{"compound": "α-quartz SiO2", "system": "aluminum on the silicon site, q = -1, point group C2", "method": "PBEsol at r²SCAN's lattice", "average distance between the defect Al atom and 4 neighboring O atoms [Å]": 1.740}